Q: What does DFT-r2SCAN give for an O dangling bond (backed by one Ge) with F in place of the O near the interface of GeO2 on Ge(001) (5.0 Å from interface 2 on the amorphous GeO2 side) (remark: one site in one model; not checked against measurements)?
A: The ΔE of passivation with F2 and O2 molecular references at E_F = E_midgap(Ge), negative = exothermic is -3.02 eV.